Formula  Space group  Case  Method  Result
stannite Cu2MnS4Sn  -  +1.5% biaxial strain in (110), no Poisson relaxation  PET-OMat-S (machine-learned potential)  lowest zone-center optical phonon frequency (negative if imaginary) 71.43 cm-1
AgLaO2  No. 194  -  hybrid DFT (HSE06)  atomic volume 16.2 Å^3/atom
Au2LaMgZn2  No. 164  -  PET-OMat-S (machine-learned potential)  elastic tensor component C44 21.03 GPa; Poisson's ratio (Hill) 0.347
Er3InN  No. 221  -  rMS-RPBEl  net magnetic moment μ 1.63 μ_B/atom
PbSi6C2Ge5  R3m  -  MACE-MPA-0 (machine-learned potential)  formation energy 0.33 eV atom⁻¹
Pt2ScSrZn  No. 119  -  DFT-PBEsol  electron-phonon resistivity at 300 K 18.3 μΩ-cm
Ba2O6ScSn  No. 225  -  hybrid DFT (HSE06)  average DOS within approximately ±0.2 eV of the Fermi level 0.622 states/eV per atom
NbPtRhRu  No. 47  -  DFT (r2SCAN)  atomic volume 14.8 Å^3/atom